Simulation summary

Calculations on monoclinic Al1 Cu2 Ni3 [C2/m, no. 12] with PET-OMat-S (machine-learned potential) yield a formation enthalpy of -0.24 eV per atom.

Calculations on trigonal S3 Sb4 Se2 Te1 [P3m1, no. 156] with r2SCAN (remark: doubtful: it includes the strain energy of another functional's geometry) yield a formation enthalpy of -0.22 eV per atom.

With LAK, we obtain for tetragonal B1 Ni4 Pb1 [P4/mmm, no. 123] (remark: doubtful: it includes the strain energy of another functional's geometry) a formation enthalpy of 0.16 eV per atom.

With LDA, we obtain for Ti5Pt4Au [P4/mmm] (remark: doubtful: it includes the strain energy of another functional's geometry) a formation enthalpy of -0.81 eV per atom.

Calculations on tetragonal Al2 Nb1 Ti3 [P4/mmm, no. 123] with r2SCAN-L yield a formation enthalpy of -0.28 eV per atom.

Calculations on monoclinic Ca4 Ge1 Sn1 Te6 [C2/m, no. 12] with PBEsol yield a formation enthalpy of -1.13 eV per atom.

With r2SCAN, we obtain for tetragonal Pd2 Pu1 Si2 [I4/mmm, no. 139] a formation enthalpy of -0.86 eV per atom.

Calculations on monoclinic Hf1 Se2 Sn1 Te2 [Cm, no. 8] with HSE06+D3(BJ) yield a formation enthalpy of -0.72 eV per atom.

With SevenNet-0 (machine-learned potential), we obtain for MoNi3Ge2Si2 [Amm2] a formation enthalpy of -0.33 eV per atom.

With MS0, we obtain for YRhH6 [R-3m] a formation enthalpy of -0.48 eV per atom.

With LDA, we obtain for a sheet of WReSeS3 (remark: doubtful: it includes the strain energy of another functional's geometry) a formation enthalpy of -0.60 eV per atom.

With PBEsol, we obtain for Ta4Ru5 [I4/mmm] a formation enthalpy of -0.24 eV per atom.

Calculations on rhombohedral Hg1 S1 Te1 Zn1 [R3m, no. 160] with r2SCAN yield a formation enthalpy of -0.43 eV per atom.

With vdW-DF, we obtain for Ti3GaC [Pm-3m] a formation enthalpy of -0.65 eV per atom.

Calculations on Zr6GeSb2 [P-62c] with PBEsol yield a formation enthalpy of -0.70 eV per atom.

With r2SCAN+D3(BJ), we obtain for C3H5AuClN [P21/m] a formation enthalpy of -0.14 eV per atom.

With r2SCAN+rVV10+SOC, we obtain for monoclinic F2 Ge6 H18 N2 Pd1 [C2/m, no. 12] a formation enthalpy of -0.16 eV per atom.

With r2SCAN+rVV10, we obtain for Ge2Cd2SeTe3 [P3m1] a formation enthalpy of -0.08 eV per atom.

With LDA, we obtain for orthorhombic Cd2 Pb1 Se4 Sn1 [Pmmm, no. 47] (remark: doubtful: it includes the strain energy of another functional's geometry) a formation enthalpy of -0.42 eV per atom.

With PBE+U, we obtain for rhombohedral La1 Na1 Ni6 O8 [R-3, no. 148] a formation enthalpy of -1.37 eV per atom.

Calculations on triclinic Cu2 S1 Se3 Zn1 Zr1 [P1, no. 1] with r2SCAN yield a formation enthalpy of -0.82 eV per atom.

With LDA, we obtain for triclinic C<sub>7</sub>H<sub>8</sub>O<sub>2</sub>Te [P-1, no. 2] (remark: doubtful: it includes the strain energy of another functional's geometry) a formation enthalpy of -0.19 eV per atom.

With PET-OMAD-S (machine-learned potential), we obtain for orthorhombic In2 Mg1 N4 Zr1 [Pmm2, no. 25] a formation enthalpy of -0.61 eV per atom.

With PBEsol, we obtain for tetragonal ordered Sr<sub>2.5</sub>Ca<sub>0.5</sub>Al<sub>2</sub> [P4/mmm, no. 123] a formation enthalpy of -0.07 eV per atom.